First-principles data

[DFT (r2SCAN)] Mg4Au2Ag3 (P-3m1), silver-site cadmium (14-fold site), 1 in 12: substitutional energy = -0.1 eV